Computed values

Calculations on the (100) face of CaMgPt₂Al (space group I4̄m2) (d_slab = 12.3 Å) with HSE06 yield a computed band gap of 0.00 eV.